At the optB88-vdW level, V5Ru2 (C2/m) (remark: doubtful: it includes the strain energy of another functional's geometry) shows a formation energy of -0.31 eV per atom.
According to GGA-PBEsol, Ag2FeCuAs2O8 (P-4) has a net magnetic moment of 0.36 μB per atom.